Simulation summary

Ta4Nb4Re (space group I4/mmm)
functional: r²SCAN
calculated density: 13.50 g/cm³
decomposition energy (negative if stable): 6 meV/atom
cohesive energy Ec: 7.31 eV per atom
density of states at the Fermi level: 1.05 per eV per atom

tetragonal AuKSe2 (space group #127)
functional: r²SCAN
calculated density: 5.86 g/cm³
decomposition energy (negative if stable): -51 meV/atom
cohesive energy Ec: 3.04 eV per atom

Ta5SeS (space group I4mm)
functional: vdW-DF-cx
calculated density: 13.85 g/cm³
decomposition energy (negative if stable): 16 meV/atom
density of states at the Fermi level: 0.49 per eV per atom

Ti2Co3Sn2 (space group R3m)
functional: r²SCAN
calculated density: 7.98 g/cm³
decomposition energy (negative if stable): 23 meV/atom
cohesive energy Ec: 4.64 eV per atom
density of states at the Fermi level: 0.67 per eV per atom

tetragonal BaSe2S (space group #113)
functional: r2SCAN+rVV10
calculated density: 4.96 g/cm³
decomposition energy (negative if stable): 52 meV/atom
cohesive energy Ec: 3.91 eV per atom

GaAl7O12 (space group R-3)
functional: r²SCAN
calculated density: 4.33 g/cm³
decomposition energy (negative if stable): 8 meV/atom
cohesive energy Ec: 6.25 eV per atom

orthorhombic GaSr4Si3 (space group #38)
functional: r²SCAN
calculated density: 3.67 g/cm³
decomposition energy (negative if stable): -8 meV/atom
cohesive energy Ec: 3.56 eV per atom
density of states at the Fermi level: 0.22 per eV per atom

tetragonal Nb5BaO8 (space group #83)
functional: r²SCAN
calculated density: 6.71 g/cm³
decomposition energy (negative if stable): -3 meV/atom
cohesive energy Ec: 6.79 eV per atom
density of states at the Fermi level: 0.13 per eV per atom

wurtzite LiCl
functional: r²SCAN
calculated density: 1.72 g/cm³
decomposition energy (negative if stable): -2016 meV/atom
cohesive energy Ec: 3.51 eV per atom
lab value: LiCl (Fm-3m): cohesive energy 165.2 kcal/mol; LiCl (phase not stated): density 2.1244 g/cm³ (100 K)

SrMg4Ni (space group Pmma)
functional: r²SCAN
calculated density: 2.82 g/cm³
decomposition energy (negative if stable): 44 meV/atom
cohesive energy Ec: 2.29 eV per atom
density of states at the Fermi level: 0.58 per eV per atom

rhombohedral AuIrBa3 (space group #146)
functional: optB86b-vdW
calculated density: 8.00 g/cm³
density of states at the Fermi level: 0.53 per eV per atom

Os2TaAl (space group Fm-3m)
functional: r²SCAN
calculated density: 16.49 g/cm³
decomposition energy (negative if stable): -185 meV/atom
cohesive energy Ec: 7.60 eV per atom
density of states at the Fermi level: 0.03 per eV per atom